DFT results

Task: estimate the optB86b-vdW result for a bilayer of GaSe-type GaInS2 (S-In-Ga-S from the bottom) on HfSe2 in AbC BccB stacking (stacking order: bottom → top, anions: uppercase, in-plane lattices: strained to match) (remark: not checked against measurements; sensitive to the choice of valence shells).
Answer: energy relative to AbC AbbA stacking 15.15 meV per unit cell and vertical distance between the nearest atomic planes of adjacent layers 3.105 angstrom